DFT results

formula & system & theory & remark & result \\
\hline
reaction Mo((CH3)3CN)2(C2H5)Cl* → Mo((CH3)3CN)2(C2H4)Cl* + H* on Mo(110) & - & harmonic transition-state theory on RPBE//rev-vdW-DF2 & a bond is so stretched that an adsorbate may be little more than its pieces & log10 of the forward rate constant in s⁻¹ (200 °C) 5.7; log10 of the forward rate constant in s⁻¹ (300 °C) 6.8; log10 of the forward rate constant in s⁻¹ (400 °C) 7.6 \\
splitting of adsorbed H2 into 2 adsorbed hydrogen atoms on the ruthenium (10-15) surface carrying 5.9 C2H5 species per square nanometer & in-plane cell area 1.35 nm² & harmonic transition-state theory on optB88-vdW//rev-vdW-DF2 & the same calculation in rev-vdW-DF2 missed its lab check on clean surfaces' barriers; the layer rearranges into a lower form than its reference; it may split as it lands; the barrier may be too high, as the path starts above the reactants' lowest state; counts from the reactant's rearranged layer; the top may be too high, as its layer is in a higher form than the reactant's; the search may have missed a lower arrangement of the layer & log10 of the forward rate constant in s⁻¹ (200 °C) 7.5; log10 of the forward rate constant in s⁻¹ (300 °C) 8.5; log10 of the forward rate constant in s⁻¹ (400 °C) 9.2 \\
Rh(111) surface reaction step AlH3(s) + RhCl3(s) → AlH3Cl(s) + RhCl2(s), with (s) denoting an adsorbed surface species & - & harmonic transition-state theory on rev-vdW-DF2 & this method missed its lab check on barriers; the barrier may be far too high, as the path may not begin at the reactant's lowest pose & log10 of the forward rate constant in s⁻¹ (200 °C, per site at unit coverages) 7.3; log10 of the forward rate constant in s⁻¹ (300 °C, per site at unit coverages) 8.0; log10 of the forward rate constant in s⁻¹ (400 °C, per site at unit coverages) 8.6; log10 of the backward rate constant in s⁻¹ (300 °C, per site at unit coverages) 0.2 \\
the reaction (Cp)* → cyclo[CCHCHCHCH]* + H* on Ir(111) & - & harmonic transition-state theory on RPBE//rev-vdW-DF2 & - & log10 of the forward rate constant in s⁻¹ (200 °C) 2.2; log10 of the forward rate constant in s⁻¹ (300 °C) 4.2; log10 of the forward rate constant in s⁻¹ (400 °C) 5.6; log10 of the backward rate constant in s⁻¹ (300 °C, per site at unit coverages) 8.8 \\